DFT results

formula  space group  case  theory  result
Mg<sub>2</sub>InB<sub>2</sub>  R-3m  spin-orbit: if heavy  DFT (r2SCAN)  electrical resistivity of a square nanowire 8 nm wide at 300 K (r2SCAN, with any SOC correction) 14.8 micro-ohm cm
Sc<sub>2</sub>AlSi<sub>2</sub>  P4/mbm  spin-orbit: if heavy  DFT (r2SCAN)  electrical resistivity of a square nanowire 8 nm wide at 300 K (r2SCAN, with any SOC correction) 45.3 micro-ohm cm
Pd<sub>5</sub>Cu<sub>2</sub>In<sub>2</sub>  Cmmm  spin-orbit: if heavy  DFT (r2SCAN)  electrical resistivity of a square nanowire 8 nm wide at 300 K (r2SCAN, with any SOC correction) 21.9 micro-ohm cm
Y<sub>2</sub>NiZn  Fm-3m  spin-orbit: if heavy  DFT (r2SCAN)  electrical resistivity of a square nanowire 8 nm wide at 300 K (r2SCAN, with any SOC correction) 42.8 micro-ohm cm
ScRh2In  P63/mmc  -  DFT (r2SCAN)  electrical resistivity of a square nanowire 8 nm wide at 300 K (r2SCAN, with any SOC correction) 72.4 micro-ohm cm; r2SCAN Drude scattering time τ of electrons at 300 K, including any SOC correction 6.4 fs; ρ<sub>ph</sub>(77 K) from Ziman's formula (r2SCAN, with any SOC correction) 11.46 micro-ohm cm; Drude plasma frequency calculated with r2SCAN 3.61 eV; phonon-limited TCR at 300 K (r2SCAN, including any SOC correction) 0.348 % per K; maximum-to-minimum directional resistivity ratio from r2SCAN with any spin-orbit coupling correction 1.18
Ti2NiSi2  C2/m  -  DFT (r2SCAN)  electrical resistivity of a square nanowire 8 nm wide at 300 K (r2SCAN, with any SOC correction) 98.9 micro-ohm cm; r2SCAN Drude scattering time τ of electrons at 300 K, including any SOC correction 9.5 fs; ρ<sub>ph</sub>(77 K) from Ziman's formula (r2SCAN, with any SOC correction) 11.18 micro-ohm cm; unscreened plasma frequency (r2SCAN, spin-orbit corrected where applicable) 2.39 eV; phonon-limited temperature coefficient of resistivity α (300 K) 0.386 % per K; maximum-to-minimum directional resistivity ratio from r2SCAN with any spin-orbit coupling correction 1.60
NiCu<sub>4</sub>Zn<sub>4</sub>  I4/mmm  spin-orbit: if heavy  DFT (r2SCAN)  electrical resistivity of a square nanowire 8 nm wide at 300 K (r2SCAN, with any SOC correction) 13.2 micro-ohm cm
Sc<sub>3</sub>S<sub>4</sub>  Cmmm  spin-orbit: if heavy  DFT (r2SCAN)  electrical resistivity of a square nanowire 8 nm wide at 300 K (r2SCAN, with any SOC correction) 45.0 micro-ohm cm
C11b niobium disilicide  -  spin-orbit: if heavy  DFT (r2SCAN)  electrical resistivity of a square nanowire 8 nm wide at 300 K (r2SCAN, with any SOC correction) 28.1 micro-ohm cm
YZrRh  Pnma  spin-orbit: if heavy  DFT (r2SCAN)  electrical resistivity of a square nanowire 8 nm wide at 300 K (r2SCAN, with any SOC correction) 69.6 micro-ohm cm
NaAgAl3Si  P4/nmm  spin-orbit: if heavy  DFT (r2SCAN)  electrical resistivity of a square nanowire 8 nm wide at 300 K (r2SCAN, with any SOC correction) 29.1 micro-ohm cm
Sc4GaGe3O4  P-4m2  spin-orbit: if heavy  DFT (r2SCAN)  electrical resistivity of a square nanowire 8 nm wide at 300 K (r2SCAN, with any SOC correction) 20.8 micro-ohm cm
Mg<sub>2</sub>Ti<sub>3</sub>AlB<sub>12</sub>  P6/mmm  spin-orbit: if heavy  DFT (r2SCAN)  electrical resistivity of a square nanowire 8 nm wide at 300 K (r2SCAN, with any SOC correction) 17.5 micro-ohm cm
Co<sub>3</sub>Al<sub>3</sub>Si<sub>4</sub>  Im-3m  -  DFT (r2SCAN)  electrical resistivity of a square nanowire 8 nm wide at 300 K (r2SCAN, with any SOC correction) 56.6 micro-ohm cm; r2SCAN Drude scattering time τ of electrons at 300 K, including any SOC correction 13.8 fs; ρ<sub>ph</sub>(77 K) from Ziman's formula (r2SCAN, with any SOC correction) 3.44 micro-ohm cm; unscreened plasma frequency (r2SCAN, spin-orbit corrected where applicable) 3.41 eV; phonon-limited temperature coefficient of resistivity α (300 K) 0.397 % per K; maximum-to-minimum directional resistivity ratio from r2SCAN with any spin-orbit coupling correction 1.00
CaZn  Pm-3m  spin-orbit: if heavy  DFT (r2SCAN)  electrical resistivity of a square nanowire 8 nm wide at 300 K (r2SCAN, with any SOC correction) 21.1 micro-ohm cm; electron–phonon resistivity ρ<sub>e</sub>-ph at 300 K times mass density 52.6 μΩ cm g/cm³
Fe<sub>5</sub>Co<sub>5</sub>Al<sub>6</sub>Si<sub>4</sub>  I-4  spin-orbit: if heavy  DFT (r2SCAN)  electrical resistivity of a square nanowire 8 nm wide at 300 K (r2SCAN, with any SOC correction) 32.7 micro-ohm cm
Nb<sub>3</sub>TcSi<sub>8</sub>  P4/mmm  spin-orbit: if heavy  DFT (r2SCAN)  electrical resistivity of a square nanowire 8 nm wide at 300 K (r2SCAN, with any SOC correction) 26.2 micro-ohm cm
Y<sub>3</sub>C<sub>2</sub>  P-3m1  spin-orbit: if heavy  DFT (r2SCAN)  electrical resistivity of a square nanowire 8 nm wide at 300 K (r2SCAN, with any SOC correction) 53.4 micro-ohm cm
Nb<sub>5</sub>TcNi<sub>2</sub>B<sub>6</sub>  Cm  -  DFT (r2SCAN)  electrical resistivity of a square nanowire 8 nm wide at 300 K (r2SCAN, with any SOC correction) 92.4 micro-ohm cm; r2SCAN Drude scattering time τ of electrons at 300 K, including any SOC correction 13.2 fs; ρ<sub>ph</sub>(77 K) from Ziman's formula (r2SCAN, with any SOC correction) 6.66 micro-ohm cm; unscreened plasma frequency (r2SCAN, spin-orbit corrected where applicable) 2.29 eV; phonon-limited temperature coefficient of resistivity α (300 K) 0.425 % per K; maximum-to-minimum directional resistivity ratio from r2SCAN with any spin-orbit coupling correction 1.42
MgZr<sub>3</sub>N<sub>4</sub>  I4/mmm  spin-orbit: if heavy  DFT (r2SCAN)  electrical resistivity of a square nanowire 8 nm wide at 300 K (r2SCAN, with any SOC correction) 25.4 micro-ohm cm
In3Se4  R-3m  -  DFT (r2SCAN)  electrical resistivity of a square nanowire 8 nm wide at 300 K (r2SCAN, with any SOC correction) 93.9 micro-ohm cm; r2SCAN Drude scattering time τ of electrons at 300 K, including any SOC correction 4.5 fs; ρ<sub>ph</sub>(77 K) from Ziman's formula (r2SCAN, with any SOC correction) 22.60 micro-ohm cm; unscreened plasma frequency (r2SCAN, spin-orbit corrected where applicable) 3.31 eV; phonon-limited TCR at 300 K (r2SCAN, including any SOC correction) 0.340 % per K; resistivity anisotropy ρ<sub>max</sub>/ρ<sub>min</sub> 7.47
Na<sub>4</sub>Pd<sub>2</sub>O  Pmma  -  DFT (r2SCAN)  electrical resistivity of a square nanowire 8 nm wide at 300 K (r2SCAN, with any SOC correction) 18.5 micro-ohm cm; τ<sub>Drude</sub>(300 K) 25.9 fs; ρ<sub>ph</sub>(77 K) from Ziman's formula (r2SCAN, with any SOC correction) 2.47 micro-ohm cm; Drude plasma frequency calculated with r2SCAN 3.69 eV; phonon-limited TCR at 300 K (r2SCAN, including any SOC correction) 0.357 % per K; maximum-to-minimum directional resistivity ratio from r2SCAN with any spin-orbit coupling correction 30.42
ScNb<sub>2</sub>GeC  Cmcm  spin-orbit: if heavy  DFT (r2SCAN)  electrical resistivity of a square nanowire 8 nm wide at 300 K (r2SCAN, with any SOC correction) 32.1 micro-ohm cm
Sc3SiB5  R32  spin-orbit: if heavy  DFT (r2SCAN)  electrical resistivity of a square nanowire 8 nm wide at 300 K (r2SCAN, with any SOC correction) 19.9 micro-ohm cm
Mg<sub>3</sub>B<sub>5</sub>C  R32  -  DFT (r2SCAN)  electrical resistivity of a square nanowire 8 nm wide at 300 K (r2SCAN, with any SOC correction) 23.3 micro-ohm cm; r2SCAN Drude scattering time τ of electrons at 300 K, including any SOC correction 45.2 fs; ρ<sub>ph</sub>(77 K) from Ziman's formula (r2SCAN, with any SOC correction) 0.08 micro-ohm cm; unscreened plasma frequency (r2SCAN, spin-orbit corrected where applicable) 5.33 eV; phonon-limited TCR at 300 K (r2SCAN, including any SOC correction) 0.674 % per K; maximum-to-minimum directional resistivity ratio from r2SCAN with any spin-orbit coupling correction 1.19
ZrBeSi  P6<sub>3</sub>/mmc  spin-orbit: if heavy  DFT (r2SCAN)  electrical resistivity of a square nanowire 8 nm wide at 300 K (r2SCAN, with any SOC correction) 58.5 micro-ohm cm
Sc7Zn2B10  Cmmm  spin-orbit: if heavy  DFT (r2SCAN)  electrical resistivity of a square nanowire 8 nm wide at 300 K (r2SCAN, with any SOC correction) 23.9 micro-ohm cm
YNiC<sub>2</sub>  Amm2  -  DFT (r2SCAN)  electrical resistivity of a square nanowire 8 nm wide at 300 K (r2SCAN, with any SOC correction) 44.5 micro-ohm cm; r2SCAN Drude scattering time τ of electrons at 300 K, including any SOC correction 7.6 fs; ρ<sub>ph</sub>(77 K) from Ziman's formula (r2SCAN, with any SOC correction) 8.20 micro-ohm cm; unscreened plasma frequency (r2SCAN, spin-orbit corrected where applicable) 3.21 eV; phonon-limited TCR at 300 K (r2SCAN, including any SOC correction) 0.405 % per K; maximum-to-minimum directional resistivity ratio from r2SCAN with any spin-orbit coupling correction 3.97
LiCuBe<sub>6</sub>Al  P3m1  -  DFT (r2SCAN)  electrical resistivity of a square nanowire 8 nm wide at 300 K (r2SCAN, with any SOC correction) 29.3 micro-ohm cm; r2SCAN Drude scattering time τ of electrons at 300 K, including any SOC correction 17.3 fs; ρ<sub>ph</sub>(77 K) from Ziman's formula (r2SCAN, with any SOC correction) 0.63 micro-ohm cm; unscreened plasma frequency (r2SCAN, spin-orbit corrected where applicable) 4.32 eV; phonon-limited temperature coefficient of resistivity α (300 K) 0.529 % per K; maximum-to-minimum directional resistivity ratio from r2SCAN with any spin-orbit coupling correction 1.42
Cu<sub>8</sub>Al  I4/mmm  spin-orbit: if heavy  DFT (r2SCAN)  electrical resistivity of a square nanowire 8 nm wide at 300 K (r2SCAN, with any SOC correction) 10.8 micro-ohm cm
LiPd<sub>2</sub>  R-3m  spin-orbit: if heavy  DFT (r2SCAN)  electrical resistivity of a square nanowire 8 nm wide at 300 K (r2SCAN, with any SOC correction) 8.4 micro-ohm cm
ZrTiN  Pmmn  -  DFT (r2SCAN)  electrical resistivity of a square nanowire 8 nm wide at 300 K (r2SCAN, with any SOC correction) 36.7 micro-ohm cm; τ<sub>Drude</sub>(300 K) 7.9 fs; ρ<sub>ph</sub>(77 K) from Ziman's formula (r2SCAN, with any SOC correction) 4.93 micro-ohm cm; Drude plasma frequency calculated with r2SCAN 3.90 eV; phonon-limited TCR at 300 K (r2SCAN, including any SOC correction) 0.399 % per K; maximum-to-minimum directional resistivity ratio from r2SCAN with any spin-orbit coupling correction 2.23